1. CCCHO(a) → CCCO(a) + H(a) on the Ru(10-15) facet: r2SCAN+rVV10//rev-vdW-DF2 (remark: the same calculation in rev-vdW-DF2 missed its lab check) E$_{TS}$ − E$_{IS}$, with the adsorbed reactant as initial state 0.62 eV
2. the reaction CH3C(O)2CHC(CH2)O* → CH3C(O)2CC(CH2)O* + H* on Rh(211): r2SCAN+rVV10//rev-vdW-DF2 (remark: the same calculation in rev-vdW-DF2 missed its lab check; the slab's lower magnetic state isn't used) E$_{TS}$ − E$_{IS}$, with the adsorbed reactant as initial state 0.86 eV
3. dissociation of SiICH₃* into SiCH₃* and I* on Si-terminated hexagonal MoSi₂(10-11): RPBE//rev-vdW-DF2 E$_{TS}$ − E$_{IS}$, with the adsorbed reactant as initial state 0.22 eV
4. the reaction Zn(C2H5)* → Zn* + C2H5* on W(110): rev-vdW-DF2 (remark: this method missed its lab check) E$_{TS}$ − E$_{IS}$, with the adsorbed reactant as initial state 0.22 eV
5. the reaction Al(CH3CH(CH3)O)(N(CH3)2)2* → Al(CH3CH(CH3)O)(N(CH3)2)* + N(CH3)2* on Al-terminated Al3Ti(110): rev-vdW-DF2 (remark: this method missed its lab check) E$_{TS}$ − E$_{IS}$, with the adsorbed reactant as initial state 0.66 eV, TS energy vs. gas-phase reactant -2.36 eV
6. surface reaction SiF$_3$CH$_3$(ad) → CH$_3$(ad) + SiF$_3$(ad) on Si-terminated TiSi$_2$(021) (C49 phase, axis order a < c < b): RPBE//rev-vdW-DF2 E$_{TS}$ − E$_{IS}$, with the adsorbed reactant as initial state 2.31 eV, TS energy vs. gas-phase reactant 2.38 eV
7. cyclo[CH(SiI$_2$)CHCHCHCH]* → cyclo[CH(SiI)CHCHCHCH]* + I* on Ni-terminated δ-Ni$_2$Si(100) (axes b < a < c): r2SCAN+rVV10//rev-vdW-DF2 (remark: the same calculation in rev-vdW-DF2 missed its lab check) E$_{TS}$ − E$_{IS}$, with the adsorbed reactant as initial state 0.06 eV
8. splitting of surface-bound CH$_3$C(CH$_3$)NC into surface-bound CH$_3$C(CH$_2$)NC and H on the Ni/Si-terminated (111) face of NiSi already carrying 13.0 adsorbed silicon atoms per square nanometer, surface cell area 1.16 nm²: RPBE//rev-vdW-DF2 E$_{TS}$ − E$_{IS}$, with the adsorbed reactant as initial state 0.92 eV, transition-state energy relative to that on the clean surface, both referenced to the gas phase -0.03 eV
9. MoO* → Mo* + O* on Mo(111): rev-vdW-DF2 (remark: this method missed its lab check) E$_{TS}$ − E$_{IS}$, with the adsorbed reactant as initial state 0.90 eV
10. Al(C$_2$H$_5$)$_2$* → Al(C$_2$H$_5$)* + C$_2$H$_5$* on Al/Ni-terminated NiAl(110): RPBE//rev-vdW-DF2 (remark: the saddle has no imaginary mode on a rigid slab) E$_{TS}$ − E$_{IS}$, with the adsorbed reactant as initial state 0.61 eV
11. reaction Ir(EtCp)(chd)* → Ir(cyclo[CH2CHCHCHCHCH])(EtCp)* + H* on Ir(111), chd: 1,3-cyclohexadiene: RPBE//rev-vdW-DF2 (remark: the reactant is unbound in this method, so this means little) E$_{TS}$ − E$_{IS}$, with the adsorbed reactant as initial state 0.06 eV
12. reaction SiHI* → SiH* + I* on Si-terminated ZrSi2(021) (axes c < a < b): r2SCAN+rVV10//rev-vdW-DF2 (remark: the same calculation in rev-vdW-DF2 missed its lab check) E$_{TS}$ − E$_{IS}$, with the adsorbed reactant as initial state 0.21 eV